Calculated properties

| formula | space group | case | method | remark | result |
|---|---|---|---|---|---|
| AlCoMnSi | F-43m | +1.5% uniaxial deformation along [111] | PET-OMat-S (machine-learned potential) | - | strain energy per atom 1.935 meV per atom; uniaxial stress σ (positive in tension) 3.580 GPa |
| Fe3CrO6 | R3 | in the TiFe3O6 lattice | PBE | - | near-Fermi-level density of states (DOS, window half-width ≈ 0.2 eV) 0.581 states/eV per atom; degree of spin polarisation around EF -6.42 %; maximum spin magnetic moment on a single atom 3.726 Bohr magnetons |
| Ti2S2SeTe | - | 2D sheet | PBEsol | doubtful | work function Φ 4.98 eV |
| ZrHfN2 | P4/mmm | - | r2SCAN | - | near-Fermi-level density of states (DOS, window half-width ≈ 0.2 eV) 0.306 states/eV per atom; ⟨vF⟩ 10.27 10⁵ m/s |
| Sb2FeGaO6 | R3 | -2% biaxial strain in the (0001) plane | PBE | doubtful: the k-points may have missed a band edge, or a crossing of bands | hole effective mass mh* harmonically averaged over directions 2.005 m₀ |
| Ca2As | I4/mmm | - | PBE | doubtful | elastic tensor component C44 28.11 GPa; Poisson's ratio from the Hill-averaged bulk and shear moduli 0.189; longitudinal sound velocity vl (polycrystalline) 5.065 km/s; polycrystalline transverse sound velocity 3.138 km/s; elastic Debye temperature θD 340.4 K |
| Ga4TeSeS2 | - | 2D sheet | WC | doubtful | E_vac − E_CBM 3.63 eV |
| BiAgBa | P6_3/mmc | - | PET-OMat-S (machine-learned potential) | without LO-TO splitting | highest optical phonon frequency at Γ 115 cm^-1 |